HfZrMoGe2 (Cmmm, no. 65); optB86b-vdW (remark: doubtful: it includes the strain energy of another functional's geometry); energy of mixing from Hf2MoGe2 and Zr2MoGe2 in the P4/mbm structure -0.343 meV/atom
Ca3Ag2Ge4 (C2/m), (010) surface, 4.4 Å film; BEEF-vdW (remark: doubtful: it includes the strain energy of another functional's geometry); surface energy 0.75 J/m²
Ti2Ru3Ga (P-3m1), In substituting for Ga, 1 in 6; TM (remark: doubtful: it includes the strain energy of another functional's geometry); substitution energy 1.15 eV
chalcopyrite CuGaSe2 (I-42d, no. 122); HSE06; calculated widest gap near the Fermi level 1.366 eV; calculated gap between filled and empty levels 1.366 eV; vs experimental value: band gap 1.68 eV (chalcopyrite)
In6Al5GeP10Sb2 (Cm, no. 8), far configuration; r²SCAN+SOC; density of states within about 0.4 eV of the Fermi level 0.110 states/eV per atom
Y6GaAs2(10-10) slab (P-62m, no. 189), slab thickness = 20.3 Å; HISS; calculated band gap 0.00 eV
ordered In0.75Ga0.25P (I212121, no. 24), point defect P_In[0] (site 2 of 3), 32-atom supercell, referenced to the pure elements; PBEsol+D3(BJ) (remark: doubtful: it includes the strain energy of another functional's geometry); formation energy 2.34 eV
Hf3Ta2NbC6 (P-3m1, no. 164), point defect Ta_Hf[0] (site 2 of 2), periodic cell with 36 atoms; r²SCAN+D3(BJ)+SOC; density of states within about 0.4 eV of the Fermi level 0.268 states/eV per atom
VMoC (Pca21), S substituting for C, 1 in 8; r²SCAN+SOC (remark: doubtful: it includes the strain energy of another functional's geometry); substitution energy 1.26 eV
NiGe2 (Fm-3m), neutral Ge vacancy, 24-atom cell; EV93; density of states within about 0.4 eV of the Fermi level 0.381 states/eV per atom
Ni8Al (I4/mmm), (001) surface, 3.5 Å film; PET-OMat-S (machine-learned potential); surface energy 2.28 J/m²
CaZn2AlSn (F222); HSE06; bulk modulus 58 GPa
Zr4NiCu(101) slab (P4/mcc, no. 124), slab thickness = 8.0 Å; r2SCAN; density of states within about 0.2 eV of the Fermi level 1.176 states/eV per atom
Na2In2SiS6 (Cc, no. 9), point defect Vac_Na[0] (5-fold site), 44-atom supercell, referenced to the pure elements; r2SCAN; formation energy 3.99 eV
PdAu2(11-20) slab (R-3m, no. 166), slab thickness = 4.3 Å; HSE06; work function 5.18 eV
NbMo3SSe7 (P3m1, no. 156), point defect Sb_S, 1/4 substitution; HSE06; density of states within about 0.4 eV of the Fermi level 0.241 states/eV per atom
PtIn5 (Fmmm, no. 69), point defect Sn_In (site 2 of 3), 1/20 substitution; SevenNet-l3i5 (machine-learned potential); substitution energy 0.11 eV
Cu10Sn3 (P63/m, no. 176), point defect Ni_Cu (site 1 of 4), 1/20 substitution; r2SCAN; lattice constant a 7.247 Å; lattice constant c 7.862 Å; mean distance from the doped site to its 6 nearest neighbours 2.621 Å; change in volume per atom -0.723 %
Sr2Zn3SnGe4 (P-4m2, no. 115), point defect Ge_Zn[0] (5-fold site), 30-atom supercell, referenced to the pure elements; MACE-MPA-0 (machine-learned potential); formation energy 0.45 eV
Al2O3(100) slab (Cmc21, no. 36), slab thickness = 14.6 Å; PBEsol; electron affinity 6.63 eV; vs experimental value: Al2O3 (phase not stated): electron affinity 1.92 eV
TaPdZn2 (P4/mmm), (110) surface, 4.1 Å film; HSE06; calculated band gap 0.00 eV
BaBe2N2(101) slab (I4/mcm, no. 140), slab thickness = 9.3 Å; HSE06; calculated smallest direct gap 2.654 eV
alpha-LiNbWO6, point defect Nb_W[0], 36-atom supercell, referenced to the pure elements; HSE06 (remark: doubtful: it includes the strain energy of another functional's geometry); formation energy 0.96 eV
MgRu2Sn2 (P4/mbm), (100) surface, 11.2 Å film; r²SCAN+SOC (remark: doubtful: it includes the strain energy of another functional's geometry); surface energy 1.81 J/m²